Computed values

At the RPBE level, C solute at the Σ9(114)[1-10] STGB in fcc Rh (one segregated atom for every 1.23 nm² of boundary) (remark: the same calculation in r2SCAN missed its lab check) shows an impurity segregation energy at the preferred site with respect to an interstitial position in bulk Rh (negative = exothermic) of -0.45 eV.